DFT results

Within MACE-MPA-0 (machine-learned potential), MgLaYAl (F-43m) is found to have a mean atomic volume of 27.0 Å3/atom. AgAuTe (C2/m, No. 12) was studied in DFT-PBEsol, where its a equals 7.521 Å, its length of lattice vector b equals 6.660 Å, its unit-cell parameter c equals 5.637 Å and its lattice angle β of the conventional cell equals 101.0 degrees. Within PET-OMAD-S (machine-learned potential), RuInPb (Imma) is found to have a mean atomic volume of 22.0 Å3/atom. a (100)-oriented Sr5Ga2 surface (C2/c, No. 15) (9.0 Å film) was studied in DFT (r2SCAN), where its mean density of states in a window of roughly ±0.2 eV centred on EF equals 1.024 states/eV per atom.